{"formula": "Sr2Pd5Au12", "sg": "R-3m", "xc": "DFT (r2SCAN)", "PDOS(E_F) of strontium 4d orbitals per eV per atom of Sr": 0.20, "PDOS(E_F) of palladium 4d orbitals per eV per atom of Pd": 0.37, "PDOS(E_F) of gold 5d orbitals per eV per atom of Au": 0.077}